Calculated properties

crystal & system & functional & defect's formation energy in mid-gap, under the growth that favours it [eV] \\
\hline
high-temperature BaSiO3 & beryllium at the silicon position (Be_Si) & the study of a defect (r2SCAN, against HSE06's band edges) & 1.55 \\